First-principles data

With DFT-PBEsol, we obtain for a sheet of SnGeS$_2$Se$_2$ (remark: doubtful) an ionization energy of 6.22 eV.